Computed values

Formula, Case, Functional, Remark, Result
NH3* + F* → NH2* + HF* on Co(0001), -, optB88-vdW//rev-vdW-DF2, not checked against measurements, "surface reaction energy ΔE, each adsorbate in its own cell 0.87 eV"
the reaction cyclo[CCHCH(O)CHCHCH]* + O* → cyclo[CCCH(O)CHCHCH]* + OH* on Rh(211), -, r²SCAN+rVV10//rev-vdW-DF2, not checked against measurements; the slab's lower magnetic state isn't used, "surface reaction energy ΔE, each adsorbate in its own cell -0.65 eV"
the reaction Al(C2H5)F2* → AlF2* + C2H5* on Al-terminated γ-TiAl(110), -, r²SCAN+rVV10//rev-vdW-DF2, this method puts whole depositions too far uphill; the slab's lower magnetic state isn't used, "surface reaction energy ΔE, each adsorbate in its own cell 0.63 eV"
splitting of AlH(CH3)2F* into AlH(CH3)F* + CH3* on the mixed aluminum/iridium-terminated IrAl(110) surface, -, RPBE//rev-vdW-DF2, this method puts whole depositions too far uphill; a bond is so stretched that an adsorbate may be little more than its pieces, "surface reaction energy ΔE, each adsorbate in its own cell -0.44 eV"
H-covered Si(001)-2×1, "reaction H* + H* → H2(g) (recombinative desorption; both atoms leave one Si atom) with both atoms from the first of two neighbouring top atoms that aren't dimerised (SiH-H and SiH-H), 2.36 nm² simulation cell", HSE06-D3(BJ)//r²SCAN+rVV10, not checked against measurements, "reaction energy to the separated products 1.75 eV; ΔE(ads. products), pre-desorption reaction energy 1.84 eV"
the reaction CHCCHCCCHCHO* → CHCCHCCCHCO* + H* on Ru(10-11), -, optB88-vdW//rev-vdW-DF2, not checked against measurements, "surface reaction energy ΔE, each adsorbate in its own cell -0.51 eV"
the reaction CH3CNCH3* → CH3NCCH2* + H* on Si-terminated MnP-type RhSi(011) (axes b < a < c), -, RPBE//rev-vdW-DF2, not checked against measurements, "surface reaction energy ΔE, each adsorbate in its own cell 0.41 eV"
bare Ir(111), "reaction OMe* + H* → MeOH (ligand's removal by adsorbed hydrogen; following MeOH → OMe* + H*), 1.02 nm² cell", RPBE//r²SCAN+rVV10, not checked against measurements, "reaction energy to the separated products -0.49 eV; ΔE(ads. products), pre-desorption reaction energy -0.47 eV; ΔE_des of the gaseous product -0.02 eV"
the reaction N(CH3)2* → CH3NCH2* + H* on Si-terminated PtSi(011) (axes b < a < c), -, RPBE//rev-vdW-DF2, not checked against measurements, "surface reaction energy ΔE, each adsorbate in its own cell 0.00 eV"
bare (110) face of molybdenum, "reaction NH3 → NH2* + H*, 1.12 nm² periodic slab model", r²SCAN+rVV10, not checked against measurements, "energy of the adsorbed products relative to the separated reactants, with surface annealing -2.16 eV"
the reaction Ni(Me-amd)* + H* → Ni* + HMe-amd* on Al/Ni-terminated NiAl(110), "HMe-amd: N,N'-dimethylacetamidine, Me-amd: N,N'-dimethylacetamidinate", RPBE//rev-vdW-DF2, this method puts whole depositions too far uphill, "surface reaction energy ΔE, each adsorbate in its own cell 1.11 eV"
amorphous Al2O3 with 7.2 OH/nm², "reaction O-H* + GaMe3 → O-GaMe2* + CH4 (GaMe3 = trimethylgallium) at a full inhibitor layer of aniline (bound by aniline + OH* → C6H6N* + H2O; 4.5 per nm²), less one molecule per cell,, 1.11 nm² periodic slab model", rev-vdW-DF2//r²SCAN+rVV10, not checked against measurements; one patch of a glass that a learned potential made; the slab has a lower form, "reaction energy to the adsorbed products, relative to the separated reactants -0.94 eV; overall reaction energy, separated reactants to separated products -0.77 eV"
dissociation of adsorbed SiI3 into adsorbed SiI2 and I on Cu(111), -, rev-vdW-DF2, not checked against measurements, "surface reaction energy ΔE, each adsorbate in its own cell -0.37 eV"
bare (110) face of tungsten, "reaction HfCl4 → HfCl3* + Cl* at a full inhibitor layer of CF3COOH (bound by CF3COOH → C2OF3* + O* + ½ H2; 3.4 per nm²), 1.48 nm² periodic slab model", optB88-vdW//r²SCAN+rVV10, not checked against measurements, "reaction energy to the adsorbed products, relative to the separated reactants -1.54 eV"
reaction TiCpCl2* → TiCpCl* + Cl* on N/Ti-terminated TiN(100), -, optB88-vdW//rev-vdW-DF2, this method puts whole depositions too far uphill, "surface reaction energy ΔE, each adsorbate in its own cell 0.56 eV"
the reaction MoOCl4* + Si* → MoOCl3* + SiCl* on Si-terminated tetragonal MoSi2(112), -, rev-vdW-DF2, this method puts whole depositions too far uphill; the surface itself rearranges, "surface reaction energy ΔE, each adsorbate in its own cell -0.77 eV"